At the LDA level, In on the Ge site (In_Ge) (next to 2 Ge, 3 Si, 3 Ti and 2 Zr) in ordered Zr0.25Ti0.75Ge0.75Si1.25 in No. 3 (1/9 substitution) (remark: doubtful: it includes the strain energy of another functional's geometry) shows a substitution energy E_sub of 1.4 eV.
At the PBEsol level, Al on the Cd site (Al_Cd) (next to 2 Se and 2 Te) in MgCd2SeTe2 in No. 44 (1/10 substitution) shows a substitution energy E_sub of 0.7 eV.
According to PET-OMat-S (machine-learned potential), S on the Br site (S_Br) (site 3 of 6) in RbGaBr6 in No. 1 (1/18 substitution) has a substitution energy E_sub of 2.3 eV.
According to PBEsol+D3(BJ), Se substituting for P in RbZnP in P-6m2 (1 in 12) (remark: doubtful: it includes the strain energy of another functional's geometry) has a substitution energy E_sub of -0.3 eV.
At the HSE06 level, Bi on the Fe site (Bi_Fe) (site 1 of 2) in alpha-FeMoO4 (1/4 substitution) shows a substitution energy E_sub of 3.0 eV.
At the r2SCAN level, Ti on the Sc site (Ti_Sc) in ScPtGa in No. 62 (1/8 substitution) shows a substitution energy E_sub of 1.0 eV.
According to r²SCAN+SOC, Ge on the Al site (Ge_Al) in InGa4AlSb6 in No. 6 (1/4 substitution) (remark: doubtful: it includes the strain energy of another functional's geometry) has a substitution energy E_sub of 1.2 eV.
At the BEEF-vdW level, Pb substituting for W (site 2 of 2) in monoclinic WO3 in P21/c (1 in 8) (remark: doubtful: it includes the strain energy of another functional's geometry) shows a substitution energy E_sub of 9.2 eV.
At the vdW-DF-cx level, Sn on the Bi site (Sn_Bi) (site 3 of 4) in Bi4Sb2S2Te7 in No. 1 (1/8 substitution) (remark: doubtful: it includes the strain energy of another functional's geometry) shows a substitution energy E_sub of 0.1 eV.
At the TM level, Cu substituting for Au in AuAg2 in Fddd (1 in 8) (remark: doubtful: it includes the strain energy of another functional's geometry) shows a substitution energy E_sub of 0.5 eV.
According to HSE06, Se on the Te site (Se_Te) in stannite-type Cu2CdSnTe4 (1/16 substitution) (remark: doubtful: it includes the strain energy of another functional's geometry) has a substitution energy E_sub of -0.2 eV.
At the PBEsol level, In on the Sc site (In_Sc) (14-fold site) in Sc3Se in No. 62 (1/24 substitution) shows a substitution energy E_sub of 0.0 eV.
According to PBEsol, As on the P site (As_P) (5-fold site) in La2Ir4CuP3 in No. 115 (1/9 substitution) has a substitution energy E_sub of 0.7 eV.
At the r2SCAN level, Bi on the Te site (Bi_Te) in Ag2HgGeS3Te in No. 8 (1/4 substitution) shows a substitution energy E_sub of 0.9 eV.
At the PET-OMat-S (machine-learned potential) level, Pb on the Si site (Pb_Si) in ordered ZnSn0.5Si0.5P2 in No. 82 (1/5 substitution) shows a substitution energy E_sub of 1.5 eV.
At the GAM level, Hg on the Au site (Hg_Au) in Pd3AuZn4 in No. 123 (1/4 substitution) (remark: doubtful: it includes the strain energy of another functional's geometry) shows a substitution energy E_sub of 1.0 eV.
At the HSE06 level, Hf substituting for Ca (11-fold site) in Ca2CuGe2 in C2/m (1 in 12) shows a substitution energy E_sub of 0.4 eV.
According to PET-OMat-S (machine-learned potential), Au on the Ga site (Au_Ga) in chalcopyrite CuGaS2 (1/8 substitution) has a substitution energy E_sub of 2.2 eV.
According to PET-OMat-S (machine-learned potential), Sn on the Ga site (Sn_Ga) (4-fold site) in Y2AgCu4Ga3 in No. 21 (1/9 substitution) has a substitution energy E_sub of -0.1 eV.
According to HSE06, C on the O site (C_O) in geikielite (MgTiO3) (1/24 substitution) has a substitution energy E_sub of 9.2 eV.
According to GAM, Zn substituting for Ga (site 2 of 3) in MgAg2Ga5 in Pbam (1 in 20) (remark: doubtful: it includes the strain energy of another functional's geometry) has a substitution energy E_sub of 0.5 eV.
At the r2SCAN level, Al on the Si site (Al_Si) (site 1 of 2) in Ge3Si2C in No. 156 (1/18 substitution) (remark: doubtful) shows a substitution energy E_sub of 0.5 eV.
According to HSE06, S on the F site (S_F) (2-fold site) in PdAgF4 in No. 15 (1/16 substitution) (remark: doubtful: it includes the strain energy of another functional's geometry) has a substitution energy E_sub of 1.1 eV.
At the vdW-DF-cx level, Y on the Ba site (Y_Ba) (next to 5 Ba and 4 Ga) in Ba4AuGa in No. 123 (1/16 substitution) (remark: doubtful: it includes the strain energy of another functional's geometry) shows a substitution energy E_sub of 0.0 eV.